Within r2SCAN+U and HSE06, scandium aluminum chromium oxide (Sc₂AlCrO₆) (R3) is found to have an elastic constant (C11) of 377 GPa, an elastic constant (C12) of 176 GPa, an elastic constant (C13) of 124 GPa, an elastic constant (C33) of 265 GPa, an elastic constant (C44) of 112 GPa and an elastic constant (C14) of 3.1 GPa.
Within r2SCAN+rVV10 and r2SCAN, In7Te10 (R32) is found to have an elastic constant (C11) of 33.0 GPa, an elastic constant (C12) of 11.1 GPa, an elastic constant (C13) of 12.1 GPa, an elastic constant (C33) of 46.9 GPa, an elastic constant (C44) of 12.3 GPa and an elastic constant (C14) of -1.4 GPa.
strontium zinc fluoride (SrZnF₄) (Cmc2₁) was studied in r2SCAN, where its elastic constant (C44) equals 21.3 GPa, its elastic constant (C55) equals 45.5 GPa and its elastic constant (C66) equals 28.0 GPa.
Within r2SCAN, Ag2SbBS4 (Pmn21) is found to have an elastic constant (C44) of 6.0 GPa, an elastic constant (C55) of 21.8 GPa and an elastic constant (C66) of 14.4 GPa.